LaPt2Al3 [C2/m, No. 12], neutral Al vacancy; r2SCAN; total magnetic moment change ΔM upon vacancy formation: 0.00 μB
Rb2MnF8 [Pnma]; TASK; theoretical Eg^dir − Eg (TASK): 0.00 eV
Li2MgGeTe4 [I-4]; HSE06; theoretical energy gap: 1.91 eV
Sr3Mg2O5 [Immm, No. 71]; HSE06; theoretical direct band gap: 2.87 eV
Fe11Si5 [Pm-3m, No. 221]; r2SCAN; volume per atom: 10.6 A^3/atom
smirnite (Bi2O2(TeO3)), orbitals: Bi O Te; r²SCAN+rVV10; theoretical monolayer Eg,dir − Eg: 0.00 eV; single-layer E_vac − E_VBM (E_vac − EF for a metal): 5.70 eV; vacuum potential step across an isolated monolayer: 0.00 eV; theoretical band gap shift of the free-standing single layer relative to the bulk: 0.81 eV; net magnetic moment per unit area of a freestanding monolayer: 0 μB per nm²
DyPdCd2 [Cmcm], (131) surface; r2SCAN; surface energy σ: 1.12 J/m^2
Ca8Ti7SiO24 [I4/m, No. 87]; HSE06; theoretical energy gap: 3.82 eV